Computed values

formula  symmetry  case  method  remark  substitution energy [eV]
SrYCuS₃  Cmcm  P_S center (5-fold site), 1/18 substitution  r2SCAN meta-GGA  -  2.90
Sn₃Ge₅Se₂Te₆  Cm  I_Te center (site 1 of 6), 1/18 substitution  PET-OMat-S (machine-learned potential)  -  0.14
TiPdGe  P31m  Ta substituting for Ti, 1 in 9  DFT (PBEsol)  -  0.87
AuAg₂In  I4̄m2  Hg_In center, 1/8 substitution  r2SCAN+D3(BJ)  doubtful: it includes the strain energy of another functional's geometry  0.36
HfGe₄SiN₈  R3m  C_N center (next to 1 Si), 1/32 substitution  vdW-DF2  doubtful: it includes the strain energy of another functional's geometry  2.72
BaPtBi  P6̄m2  Cs_Ba center, 1/8 substitution  SOGGA  -  2.08
ilmenite-type CdSnO₃  -  Sc_Sn center, 1/8 substitution  BEEF-vdW  doubtful: it includes the strain energy of another functional's geometry  -2.66
L21 HfNi₂Sn  -  Sc_Hf center, 1/8 substitution  r2SCAN meta-GGA  -  -0.37
r-BN  R3m  O substituting for N, 1 in 32  SCAN+rVV10  -  1.65
BaCo₂N₂  I4/mcm  O_N center, 1/12 substitution  HSE06 hybrid DFT  -  -1.40
In3Te4  R-3m  Gd substituting for In (site 1 of 2), 1 in 12  SevenNet-0 (machine-learned potential)  doubtful: it includes the strain energy of another functional's geometry  -2.60
InAlTe3  R3m  Ga substituting for Al, 1 in 7  MACE-MPA-0 (machine-learned potential)  doubtful: it includes the strain energy of another functional's geometry  0.04